Simulation summary

r2SCAN predicts that Fe2InCrSe6 (C2/m) has a volume of 25.1 Å³/atom.
r2SCAN+D4 predicts that (SOCl2)(Cl2) (Cm) has a volume of 28.6 Å³/atom.
r2SCAN+D4 predicts that TiTeSe (P21/m) has an E_f of -1.07 eV atom⁻¹.
the RPA on formation and cohesion (on PBEsol's orbitals) gives half-Heusler YAuSn (F-43m) a RPA cohesive energy of 4.38 eV atom⁻¹.
r2SCAN predicts that Na2CdS2 (C2/m) has a volume of 23.1 Å³/atom.
r2SCAN predicts that rhenium monosilicide (ReSi) (Pm-3m) has a D_calc of 13.64 g/cm3, a cohesive energy (E_coh) of 6.25 eV atom⁻¹ and a density of states at the Fermi energy of 0.547 per eV per atom. When ReSi (FeSi type, P213) is measured, the density is 13.07 g/cm³.
r2SCAN gives Pd2Ga (Pnma) a D_calc of 10.71 g/cm3, a formation energy ΔEcp relative to the most competing phases of -35 meV per atom, a cohesive energy (E_coh) of 4.32 eV atom⁻¹ and a density of states at the Fermi energy of 0.40 per eV per atom.
r2SCAN predicts that Sr2RhH5 (I4mm) has a volume of 13.8 Å³/atom.